Calculated properties

At the DFT-r2SCAN level, Y4PtZn3 [Im-3m, No. 229] shows a share of sunlight that a flat surface absorbs of 45 %, a plasmonic quality −ε1/ε2 at 633 nm of 0.09, a reflectance at 633 nm of 50 % and a transmittance of daylight through a film 10 nm thick of 34 %.